First-principles data

orthorhombic AlB7P8 [Fmm2, No. 42] by MACE-MPA-0+D3(BJ) (machine-learned potential) => lowest zone-center optical phonon frequency (negative if imaginary) -249.7 1/cm
sulvanite copper niobium sulfide [P-43m, No. 215], -1% uniaxial strain along [001] by r²SCAN => lowest zone-center optical phonon frequency (negative if imaginary) 57.26 1/cm
orthorhombic AlIn2Sb3 [Imm2, No. 44] by MACE-MPA-0 (machine-learned potential) => lowest zone-center optical phonon frequency (negative if imaginary) 46.87 1/cm
CdSbS2Br [C2/m], +3% uniaxial strain along [100], other dimensions held by PBEsol => lowest zone-center optical phonon frequency (negative if imaginary) 31.31 1/cm, mean electronic dielectric constant ε_∞ 8.806, orientationally averaged refractive index in the long-wavelength limit 2.967
hexagonal nickel(II) telluride, -0.5% biaxial strain in the (0001) plane by r²SCAN => lowest zone-center optical phonon frequency (negative if imaginary) 98.77 1/cm
Pb3HfTi2O9 [Cmmm] by SevenNet-0 (machine-learned potential) => lowest zone-center optical phonon frequency (negative if imaginary) -187.0 1/cm
trigonal ordered AlAs0.5Sb0.5 [P3m1, No. 156], on the lattice of Ga2AsSb by PBEsol => lowest zone-center optical phonon frequency (negative if imaginary) 49.95 1/cm
monoclinic GaIn10Pb [C2, No. 5] by PET-OMAD-S (machine-learned potential) => lowest zone-center optical phonon frequency (negative if imaginary) 25.20 1/cm